Calculated properties

r2SCAN run on chalcopyrite Ga0.5Al0.5N (remark: signs depend on the cell's orientation) finished: Pockels coefficient r63 = 0.27 pm/V, Pockels coefficient r41 = 0.25 pm/V